First-principles data

titanium disilicide (TiSi₂) in P3₂12 by vdW-DF-cx -> average DOS within approximately ±0.4 eV of the Fermi level 0.421 states/eV per atom
(11-20) Pt₃Cu₄ surface in R3m, film thickness 5.3 Å by HSE06 -> average DOS within approximately ±0.2 eV of the Fermi level 0.405 states/eV per atom
Zr2TaS6, neutral Ta-on-Zr antisite in a sheet, 27-atom cell, from the pure elements by mBEEF (remark: doubtful: it includes the strain energy of another functional's geometry) -> defect formation energy 2.14 eV
MgGa₁₂ in Im-3 by PET-OMat-S (machine-learned potential) (remark: without LO-TO splitting) -> highest optical phonon frequency at Γ 215 cm^-1
Sr₂YAsO₆ in R-3, v(Sr)⁰, 30-atom supercell, elemental reference states by SevenNet-0 (machine-learned potential) -> defect formation energy 8.10 eV
NbO₂I, Br(I) in a sheet, 12.5% Br doping by r2SCAN (remark: doubtful) -> ionisation energy 6.08 eV
NbSe2IBr in P-1, sheet, 1 layer by r2SCAN+D3(BJ) -> mean NN distance 2.585 Å, height difference Δz between the highest and lowest atoms 4.366 Å, length of lattice vector a 6.777 Å, lattice parameter b 6.947 Å
YPd2ZnGa2 in P-3m1, (10-10) surface, 11.0 Å film by PBEsol -> theoretical band gap 0.00 eV
LiLuSTe in P3m1 by PET-OMAD-S+D3(BJ) (machine-learned potential) -> C44 5.59 GPa, Voigt-Reuss-Hill Poisson ratio ν_VRH 0.398, isotropic aggregate V_P 3.139 km/s, transverse wave speed c_T in a polycrystalline solid 1.291 km/s, elastic Debye temperature θ_D 151.3 K
(100) YScCu surface in P4/nmm, film thickness 11.1 Å by HSE06 (remark: doubtful: it includes the strain energy of another functional's geometry) -> specific surface energy 1.22 J/m^2
Hf₂TaS₄Se₂ in P-3m1, Sb(S) (site 2 of 2), 1-in-16 replacement by LDA -> average DOS within approximately ±0.4 eV of the Fermi level 0.304 states/eV per atom
iridium monoboride (IrB) in P4/nmm, (100) face, film thickness 8.5 Å by r2SCAN (remark: doubtful) -> average DOS within approximately ±0.2 eV of the Fermi level 0.428 states/eV per atom